We ran optB88-vdW//rev-vdW-DF2 on the reaction cyclo[C(C)CCHCHCH]* → CCHCHCHCC* on Al/Ni-terminated NiAl(110) (remark: the same calculation in rev-vdW-DF2 missed its lab check) and found that its transition-state energy relative to the adsorbed reactant is 0.57 eV.